Calculated properties

* NiAl [Pm-3m], randomly placed Mo atoms on Ni sites, 6.1 per 100 lattice sites, or 12% of the Ni sites: PBEsol shortest distance from Mo to the nearest Mo 2.43 Å, shortest distance from Mo to the nearest Ni 2.79 Å, shortest distance from Mo to the nearest Al 2.47 Å, shortest distance from Ni to the nearest Ni 2.69 Å, shortest distance from Ni to the nearest Al 2.35 Å, shortest distance from Al to the nearest Al 2.61 Å